crystal	symmetry	system	method	remark	result
Ga-Zn-O in the amorphous phase (Ga:Zn at. ratio 2:1)	-	O atom (bonded to 3 Ga; 3.61 Å from the defect) at an O vacancy with two H 3.4 and 5.8 Å away (charge +2; as one H on metal and a hydroxyl; the missing O was bonded to 2 Ga and 1 Zn; the metals nearest to the vacant site are Ga at 1.7 Å, Ga at 2.0 Å, Zn at 2.2 Å, Ga at 3.3 Å and Zn at 3.4 Å)	LAK on r²SCAN geometries	such values missed their lab check; a learned potential made the glass; includes a lasting rearrangement of the glass	¹⁷O NMR quadrupolar coupling parameter C_Q 4.31 MHz
free-standing (001) slab of polar orthorhombic (Pca21) ZrO2 with 6 cation layers	-	polar axis ∥ c, 1×2 cell (53 Å²), OH⁻ adsorption on the (+) face and H⁺ adsorption on the (−) face, 3 each per cell	r²SCAN on r²SCAN+rVV10 geometries	not checked against measurements; includes the effect of the field from its faces' net charge; rough, as the bare film leaves this phase	energy of reaction of the pristine film with H2O, per charge pair formed on its faces (negative if exothermic) -1.438 eV
NH3 adsorbed on Ir(100)	-	-	rev-vdW-DF2	-	ΔZPE of adsorption 0.12 eV; q_ads (Bader) 0.23 e; adsorbate-induced work function change, one adsorbate per 1.19 nm² -0.91 eV; highest unscaled harmonic adsorbate frequency ω_max 3434 cm⁻¹
amorphous 3:1:1 indium-gallium-zinc oxide	-	O vacancy holding one H (charge 0; as H on metal; the missing O was bonded to 2 In and 1 Zn; nearest metals In at 1.9 Å, Zn at 2.0 Å, In at 2.5 Å, Ga at 3.3 Å and In at 3.5 Å)	LAK on r²SCAN geometries	not checked against measurements; a learned potential made the glass; it may ionize in a larger cell; this form is never the stable one in HSE06	standard deviation of the full EPR spectrum due to In, Ga and H hyperfine splittings 386.8 mT; square root of the second central moment of the full EPR spectrum due to In, Ga and H hyperfine interactions without the nucleus contributing most 26.5 mT; PR_spin (fraction of cell, ≈170 atoms) 0.038
α-Ga2O3 (R-3c) with Si on 3.12% of the Ga sites (1.3×10²¹ cm⁻³)	-	periodic array of neutral dopants, at the undoped r2SCAN lattice	DFT-r2SCAN	the same calculation in HSE06 missed its lab check	Δm*_opt/m*_opt due to SOC (rigid-band undoped host, same electron count) 0.0 %
SiO2 (silicon(IV) oxide)	-	lattice O atom given an initial recoil energy, low-quartz structure, struck atom bound to 2 Si, 0 K box of 180 atoms, launched at one neighbour ca. 3° off their bond line, 3° off a direct hit on a bonded atom and 71° off the c axis, Si lying 1.6 Å ahead at a lateral offset of 0.1 Å	r²SCAN molecular dynamics	-	largest single-atom E_kin excluding the struck atom, following a recoil of 11.9 eV 7.1 eV; largest single-atom E_kin excluding the struck atom, following a recoil of 14.3 eV 8.9 eV; largest single-atom E_kin excluding the struck atom, following a recoil of 17.2 eV 10.9 eV; largest single-atom E_kin excluding the struck atom, following a recoil of 20.6 eV 13.5 eV; largest single-atom E_kin excluding the struck atom, following a recoil of 24.8 eV 16.6 eV; largest single-atom E_kin excluding the struck atom, following a recoil of 29.7 eV 20.5 eV
4H-SiC	P63mc	Sc on Si's site next to Ti on Si's site, 4H polytype, charge 0, spin 1/2, on the quasi-cubic site of Si and the quasi-cubic site of Si, about C1 symmetry, nucleus: Ti with 4 C at 1.93 to 2.02 Å, part of the defect, 5.13 Å from the atom with the most spin	DFT-HSE06	transition-metal guests' couplings missed their lab check	⁴⁷Ti Fermi contact term a_iso 0.05 MHz; axial component of the ⁴⁷Ti hyperfine tensor, (A∥ − a_iso)/2 0.03 MHz
amorphous In2O3	-	In atom (bonded to 6 O; 2.61 Å from the defect) at interstitial H (charge -1; as a hydroxyl; nearest metals In at 2.6 Å, In at 2.7 Å, In at 2.7 Å, In at 2.8 Å and In at 2.9 Å)	LAK on r²SCAN geometries	such values missed their lab check, which had only other elements; a learned potential made the glass; it may ionize in a larger cell; metals trap two of the electrons, and in HSE06 such forms are almost never as stable as charge +1; includes a lasting rearrangement of the glass	¹¹⁵In nuclear quadrupole coupling constant (C_Q) 237 MHz